DFT results

gas-phase reaction MoO(OiPr)4 → MoO(OH)(OiPr)3 + propene / ωB97M(2)//PBE0-D3(BJ) (remark: not checked against measurements) / ΔH^‡(298 K), single step 214.5 kJ/mol